{"compound": "Sn2Cd2S3Se", "space_group": "Pmm2, orthorhombic", "method": "HSE06", "formation enthalpy [eV/atom]": -0.4}
{"compound": "Al2Ga2S5Se", "space_group": "C2, monoclinic", "method": "HSE06", "computed electronic band gap [eV]": 2.1}
{"compound": "scheelite-type RbReO4", "system": "(100) in-plane biaxial strain of +1%", "method": "r2SCAN", "remark": "without LO-TO splitting", "top zone-centre optical mode [cm⁻¹]": 999}
{"compound": "WPd8", "space_group": "I4/mmm, tetragonal", "system": "+3.6% [100]/[001] shear strain", "method": "r2SCAN", "mean nearest-neighbour (NN) spacing [Å]": 2.693, "shortest W–neighbor distance in the first coordination shell [Å]": 2.696, "maximum first-shell W–neighbour separation r_max [Å]": 2.757}